## Be2Ir [Cmcm], Mössbauer signal from 193Ir nuclei
r²SCAN results
Ir Mössbauer isomer shift with respect to iridium metal: 0.45 mm/s

## Ba2IrO6Pb [C2/m], Mössbauer signal from 193Ir nuclei
r²SCAN results
Ir Mössbauer isomer shift with respect to iridium metal: 0.79 mm/s

## Fe4Hf5Ir [P4/mmm], Mössbauer signal from 193Ir nuclei
r²SCAN results
Ir Mössbauer isomer shift with respect to iridium metal: 1.28 mm/s

## IrHCl6 [C2/m], 193Ir Mössbauer spectrum
r2SCAN+rVV10 results
Ir Mössbauer isomer shift with respect to iridium metal: -0.46 mm/s

## IrNi [Pmma], Mössbauer signal from 193Ir nuclei
r²SCAN results
Ir Mössbauer isomer shift with respect to iridium metal: 0.54 mm/s

## La6IrPd5 [Immm], 193Ir Mössbauer spectrum
r²SCAN results
Ir Mössbauer isomer shift with respect to iridium metal: 2.55 mm/s

## CaH6IrRb [F-43m], Mössbauer signal from 193Ir nuclei
r²SCAN results
Ir Mössbauer isomer shift with respect to iridium metal: 0.36 mm/s
Ir Mössbauer ΔEQ: 0.00 mm/s

## Fe2Ir2Ni5 [C2/m], Mössbauer signal from 193Ir nuclei
r²SCAN results
Ir Mössbauer isomer shift with respect to iridium metal: 0.74 mm/s

## ClIrSe [P3m1], Mössbauer signal from 193Ir nuclei
r2SCAN+rVV10 results
Ir Mössbauer isomer shift with respect to iridium metal: -0.96 mm/s

## In3IrSc3Si2 [P-62m], Mössbauer signal from 193Ir nuclei
r²SCAN results
Ir Mössbauer isomer shift with respect to iridium metal: 0.18 mm/s

## CIrTi3 [Imma], Mössbauer signal from 193Ir nuclei
r²SCAN results
Ir Mössbauer isomer shift with respect to iridium metal: 2.07 mm/s

## Ba3H12Ir2 [P-3m1], Mössbauer signal from 193Ir nuclei
r²SCAN results
Ir Mössbauer isomer shift with respect to iridium metal: 0.47 mm/s

## IrRuScSi2 [I-4m2], Mössbauer signal from 193Ir nuclei
r²SCAN results
Ir Mössbauer isomer shift with respect to iridium metal: 0.23 mm/s

## Ag2IrMg4 [R-3m], Mössbauer signal from 193Ir nuclei
r²SCAN results
Ir Mössbauer isomer shift with respect to iridium metal: -0.01 mm/s

## InIrY3 [Fmmm], Mössbauer signal from 193Ir nuclei
r²SCAN results
Ir Mössbauer isomer shift with respect to iridium metal: 1.99 mm/s

## IrLa5Sb2 [Pnma], Mössbauer signal from 193Ir nuclei
r2SCAN+rVV10 results
Ir Mössbauer isomer shift with respect to iridium metal: 2.99 mm/s

## B3Ir3Sc [P63/m], Mössbauer signal from 193Ir nuclei
r²SCAN results
Ir Mössbauer isomer shift with respect to iridium metal: 0.58 mm/s

## GeHfIr [P-62m], Mössbauer signal from 193Ir nuclei
r²SCAN results
Ir Mössbauer isomer shift with respect to iridium metal: -0.28 mm/s

## Ga5Ir2Sr [Immm], Mössbauer signal from 193Ir nuclei
r²SCAN results
Ir Mössbauer isomer shift with respect to iridium metal: 0.59 mm/s

## FeIrSb6 [C2/m], Mössbauer signal from 193Ir nuclei
r2SCAN+rVV10 results
Ir Mössbauer isomer shift with respect to iridium metal: -0.36 mm/s

## Ba3IrO6 [P4/mnc], 193Ir Mössbauer spectrum
r²SCAN results
Ir Mössbauer isomer shift with respect to iridium metal: 1.01 mm/s

## In3Ir2TiZr2 [Amm2], Mössbauer signal from 193Ir nuclei
r²SCAN results
Ir Mössbauer isomer shift with respect to iridium metal: 1.50 mm/s

## F6IrMg [R-3], Mössbauer signal from 193Ir nuclei
r²SCAN results
Ir Mössbauer isomer shift with respect to iridium metal: -1.81 mm/s

## Ca2LaIr [Pnma], 193Ir Mössbauer spectrum
r²SCAN results
Ir Mössbauer isomer shift with respect to iridium metal: 2.48 mm/s